First-principles data

Zn$_2$Pt$_2$Ni$_5$ [P-1] was studied in r²SCAN, where its field gradient Vzz (Pt) equals 3.93 ×10²¹ V/m² and its field gradient's asymmetry (Pt) equals 0.67.